HSE06 predicts that a (010) slab of In₆Ga₂Bi in C2/m (slab thickness = 4.7 Å) has a calculated E_gap of 0.00 eV.
HSE03 gives the (10-10) surface of Ti4Ru in R-3m (6.4 Å film) a calculated E_gap of 0.00 eV.
PBEsol+SOC gives Ce₂YCd₉ in Immm a calculated E_gap of 0.00 eV.
r2SCAN gives the (010) surface of CsRbPdS2 in Imm2 (11.0 Å film) a calculated E_gap of 0.52 eV.
HSE06 predicts that In₃Ga₂PSb₄ in Imm2 (remark: doubtful) has a calculated E_gap of 0.24 eV.
PBEsol predicts that a (112̄0) slab of Au₄In₂Sb in R3̄m (slab thickness = 7.2 Å) has a calculated E_gap of 0.00 eV.
HSE06 predicts that hafnium monosulfide in I4₁md has a calculated E_gap of 0.33 eV.
r2SCAN+rVV10 predicts that Zr₂WSi₂ in P4/mbm has a calculated E_gap of 0.00 eV.
BLYP predicts that a (001) film of Sc₅Bi₄Se (thickness t ≈ 15 Å (ordered-cell indices)) has a calculated E_gap of 0.00 eV.
AM05 gives a (112̄0) slab of CaAuSb in P6₃mc (slab thickness = 4.6 Å) a calculated E_gap of 0.56 eV.
HSE06 predicts that SrAu₂Cu in R3̄m has a calculated E_gap of 0.00 eV.
HSE06 predicts that a sheet of Ge₂SnF₈ in C2/m (3-layer-thick film) has a calculated E_gap of 4.77 eV.
HSE06 predicts that a (110) slab of NbRu₂Fe in P4/mmm (slab thickness = 4.4 Å) has a calculated E_gap of 0.00 eV.
HSE06 predicts that the (10-10) surface of Na3Ba3As2Bi in P-62m (21.2 Å film) has a calculated E_gap of 0.79 eV.
HSE06 predicts that a (100) slab of TiMo₆ in Fmmm (slab thickness = 4.7 Å) has a calculated E_gap of 0.00 eV.
optB88-vdW gives ZrSnS₄ in Imma (remark: doubtful: the gap is so narrow that the bands may be crossed or inverted) a calculated E_gap of 0.14 eV.
PBEsol+DMFT predicts that a sheet of Mo₂VSe₆ in Cm (1L) has a calculated E_gap of 0.00 eV.
PBEsol predicts that double perovskite LiLa₂ReO₆ has a calculated E_gap of 0.00 eV.
HSE06 gives Cd5HgS3Se3 in Cm a calculated E_gap of 1.37 eV.
HSE06 gives Cs₇RbAs₂I₂ in Pm a calculated E_gap of 0.29 eV.
HSE06 predicts that germanium dioxide in C2/m has a calculated E_gap of 4.34 eV. Measurements on GeO2 (rutile, P42/mnm) find a band gap of 4.68 eV.
evGW@r2SCAN gives Li₂CuTaTe₄ in P4̄2m a calculated E_gap of 2.79 eV.
optB88-vdW predicts that gallium antimonate in C2/m has a calculated E_gap of 0.56 eV.
HSE06 predicts that a (112̄0) slab of Ti₄SnN₂O in P6̄m2 (slab thickness = 4.6 Å) has a calculated E_gap of 0.00 eV.
vdW-DF2 predicts that the (010) surface of TaNbCo2 in P21/m (3.9 Å film) has a calculated E_gap of 0.00 eV.
r2SCAN predicts that CuAl₂AsSe₂ in I4̄m2 has a calculated E_gap of 1.15 eV.
PBEsol predicts that a (110) film of PdNi4 (about 8 Å thick ({210} on the underlying cubic axes)) has a calculated E_gap of 0.00 eV.
GW (G₀W₀@PBEsol) predicts that Sr₃CoC₃P₃ in P6₃/m has a calculated E_gap of 0.81 eV.
PBEsol predicts that SrAu₂Al₂ in I4/mmm has a calculated E_gap of 0.00 eV.
HSE06 predicts that Ba₄Ru₄AsP₃ in I4mm has a calculated E_gap of 0.00 eV.
HSEsol predicts that a (110) slab of Ni₅CuAl₄ in P4/mmm (slab thickness = 4.1 Å) has a calculated E_gap of 0.00 eV.
HSE06 predicts that a (100) slab of TiAu₄ in I4/m (slab thickness = 6.5 Å) has a calculated E_gap of 0.00 eV.